{"formula": "MnAu₅", "sg": "#59", "case": "spins ferromagnetic", "xc": "DFT (PBEsol)", "net spin moment [μB/atom]": 0.7}
{"formula": "La₂PbHfO₆", "sg": "#146", "xc": "HSE06 hybrid DFT", "ρ_calc [g/cc]": 7.776, "mean distance to the closest neighbouring atom [angstrom]": 2.181, "unit cell dimension a [angstrom]": 5.999, "c-axis length [angstrom]": 15.61, "mean distance d_avg of the 6 nearest atoms from the Hf site [angstrom]": 2.099}
{"formula": "CsRuO₃", "sg": "#14", "xc": "OFR2", "remark": "not the ground state; doubtful", "net spin moment [μB/atom]": 0.2}
{"formula": "HfWB₂", "sg": "#38", "xc": "v2-sregTM", "remark": "doubtful", "mean carrier speed at the Fermi energy [10⁵ m/s]": 4.781}
{"formula": "MgHg2Te3", "sg": "Imm2", "xc": "PET-MAD-S 1.6 (machine-learned potential)", "bulk modulus [GPa]": 38}
{"formula": "AlB₂N₂P", "sg": "#44", "xc": "HSE06 hybrid DFT", "atomic volume [Å^3/atom]": 9}
{"formula": "BaSrCa₂Bi₂O", "sg": "#107", "xc": "MACE-MPA-0+D3(BJ) (machine-learned potential)", "bulk modulus [GPa]": 44}
{"formula": "AgNSiO", "sg": "#63", "xc": "r²SCAN+rVV10", "near-Fermi-level density of states (DOS, window half-width ≈ 0.2 eV) [states/eV per atom]": 0.320}
{"formula": "BiSbSeTe₂", "sg": "#160", "xc": "optB88-vdW", "remark": "doubtful: it includes the strain energy of another functional's geometry", "formation energy per atom [eV per atom]": -0.2}
{"formula": "FeCo₂PtN", "sg": "#123", "xc": "HSE06 hybrid DFT", "calculated band gap Eg [eV]": 0.0}
{"formula": "Al5PAs3Sb", "sg": "C2", "case": "C2 order with 50% unlike pairs", "xc": "HSE06 hybrid DFT", "atomic volume [Å^3/atom]": 24}
{"formula": "Mg2ZnAl", "sg": "P63/mmc", "xc": "SevenNet-l3i5 (machine-learned potential)", "formation energy per atom [eV per atom]": 0.0}